Calculated properties

Q: What does r²SCAN give for an O atom (bonded to 1 In, 1 Ga and 2 Zn; 3.20 Å from the defect) at interstitial H (charge -1; as H on metal; nearest metals Ga at 1.6 Å, In at 2.9 Å, Zn at 2.9 Å, In at 3.1 Å and Zn at 3.1 Å) in amorphous InGaZnO4 of low density (4.75 g/cm³) (remark: not checked against measurements; a learned potential made the glass; the structure isn't a minimum in HSE06; usually not the lowest form at this charge; includes a lasting rearrangement of the glass; without the cell's charged background, about 0.2 eV higher per unit of positive charge; with the core hole its sign may differ)?
A: The initial-state O 1s core-level shift (CLS) from the mean O binding energy in the defect-free film is 0.02 eV and the O 1s binding energy shift in the initial-state approximation, relative to the same atom without the defect is -0.01 eV.